First-principles data

compound & symmetry & case & functional & remark & result \\
\hline
Mo2 W3 & Fmmm, #69 & - & PBEsol & - & lattice parameter along the a axis 3.142 angstrom; lattice parameter b 4.444 angstrom; c 22.25 angstrom; density 15.90 g/cc; nearest-neighbor distance averaged over all atoms 2.716 angstrom; minimum nearest-neighbour distance 2.709 angstrom \\
Ni3 Sn1 & P6$_3$/mmc, #194 & (0001) face, 4.3 Å film & optB88-vdW & doubtful: it includes the strain energy of another functional's geometry & surface energy 1.63 J m-2 \\